SnPtO₄ in I4₁md, #109 was studied in MS-B86bl (remark: doubtful: it includes the strain energy of another functional's geometry), where its formation energy equals -0.9 eV per atom.
A thin film exposing the (100) face of PtSi (~8 Å thick, outermost Si replaced by Al) was studied in rev-vdW-DF2, where its density of states within about 0.2 eV of the Fermi level equals 0.485 states/eV per atom.
Rb₂PdCl₃I in Amm2, #38 was studied in WC (remark: doubtful), where its mean electron effective mass equals 1.00 electron masses.
the ScNi₂Al₂(100) surface in P4/nmm, #129 (t_film = 7.6 Å) was studied in LDA, where its density of states within about 0.2 eV of the Fermi level equals 0.583 states/eV per atom.
Within HSE06, the (100) surface of Sn2Te5 in C2/m (17.5 Å film) is found to have a mean distance to the nearest neighbour of 2.842 Å, a distance between the film's outermost nuclei of 15.24 Å and a shortest distance between two atoms of 2.781 Å.
Within HSE06, Fe₆Co₃Pt₄Ni₃ in Cmmm, #65 is found to have a density of states within about 0.4 eV of the Fermi level of 0.254 states/eV per atom, a spin polarisation near the Fermi level of -35.68 % and a largest spin moment on one atom of 3.489 μB.
Within HSE12s, SrMg₄Ag₂ in P4₂/mnm, #136 is found to have a computed band gap of 0.0 eV.
Within r²SCAN+D3(BJ)-ATM, the InTeS₂(112̄0) surface in R3̄m, #166 (t_film = 7.5 Å) (remark: doubtful: the k-mesh, or the interpolation on it, may be too coarse) is found to have a density of states within about 0.2 eV of the Fermi level of 0.262 states/eV per atom.
Within AM05, Rb₂PdH₄ in I4/mmm, #139 is found to have a formation energy of -0.3 eV per atom.
A 2D form of IrSnSe₄ in C2/m, #12 (1 ML) was studied in rVV10, where its density of states within about 0.2 eV of the Fermi level equals 0.886 states/eV per atom.
Within PBEsol+DMFT, FeZn2 in I41/amd is found to have a largest lasting moment of a d shell in the paramagnet of 1.583 μB, a largest instantaneous moment of a d shell of 2.123 μB and a mass enhancement of the quasiparticles of 4.891.
Within HSE06, the Rh₅Cu(010) surface in C2/m, #12 (t_film = 3.8 Å) is found to have a computed band gap of 0.0 eV.
A substitutional gold impurity at the tin site (AuSn) in Ni3Sn-type Mn₃Sn (on 1 of 6 sublattice sites) was studied in r2SCAN, where its substitution energy equals -0.2 eV.
A 2D form of Sc₂Bi₂Sb₂Te₉ was studied in LDA, where its ionization potential equals 5.4 eV.
Within r2SCAN, a substitutional phosphorus impurity at the selenium site (PSe) (site 4 of 4) in Mo₃ReSe₈ in Imm2, #44 (on 1 of 16 sublattice sites) is found to have a density of states within about 0.4 eV of the Fermi level of 0.192 states/eV per atom.
the Mg₅In(101̄0) surface in R32, #155 (t_film = 9.5 Å) was studied in r²SCAN+SOC, where its work function equals 3.6 eV.